Q: What does DFT-r2SCAN give for Sn₃RaO₄(11-20) surface (P-62c)?
A: The surface formation energy is 0.4 J m⁻².

Q: What does DFT-r2SCAN give for Ir₂MnTi(100) surface (P4/mmm)?
A: The surface formation energy is 2.7 J m⁻².

Q: What does DFT-r2SCAN give for the (001) surface of Cu6SnGe (Pmm2)?
A: The surface formation energy is 1.0 J m⁻².

Task: estimate the DFT-r2SCAN result for Ag₂Pd₃Ba(11-20) surface (P6/mmm).
Answer: surface formation energy 1.1 J m⁻²

Task: estimate the DFT-r2SCAN result for the (10-11) surface of Hf4AlC3 (P63/mmc).
Answer: surface formation energy 2.3 J m⁻²

Task: estimate the r²SCAN+rVV10 result for SnCaSr(201) surface (Pnma).
Answer: surface formation energy 0.8 J m⁻²

Task: estimate the DFT-r2SCAN result for Al₂NiMn(100) surface (I4/mmm).
Answer: surface formation energy 1.6 J m⁻²

Task: estimate the r²SCAN+rVV10 result for Pb₂SbI(10-17) surface (R-3m).
Answer: surface formation energy 0.4 J m⁻²

Q: What does r²SCAN+rVV10 give for GaNa₆As₃(1-10) surface (P-1) (remark: perhaps lowered by a distortion)?
A: The surface formation energy is 0.5 J m⁻².

Task: estimate the DFT-r2SCAN result for the (001) surface of Mg4PdGa3 (Pmm2).
Answer: surface formation energy 0.8 J m⁻²

Task: estimate the DFT-r2SCAN result for the (210) surface of La16NiSi11 (P-4) (no spin).
Answer: surface formation energy 1.0 J m⁻²

Task: estimate the DFT-r2SCAN result for the (031) surface of SrRh2O4 (Pmmn).
Answer: surface formation energy 1.6 J m⁻²

Q: What does DFT-r2SCAN give for Ir₂RuSi₂(10-12) surface (P-3m1)?
A: The surface formation energy is 2.2 J m⁻².

Q: What does DFT-r2SCAN give for Ga₃RuZr₂(11-20) surface (P6₃/mmc)?
A: The surface formation energy is 1.7 J m⁻².

Q: What does DFT-r2SCAN give for Ga₂Co₁₅Y₂(11-23) surface (R-3m)?
A: The surface formation energy is 2.0 J m⁻².

Q: What does r²SCAN+rVV10 give for the (0001) surface of La2NBr2 (R-3m)?
A: The surface formation energy is 0.1 J m⁻².